Simulation summary

compound	symmetry	functional	share of the equilibrium shape on {001} [%]
AcIr2In2	P4/nmm	DFT (r2SCAN)	5.1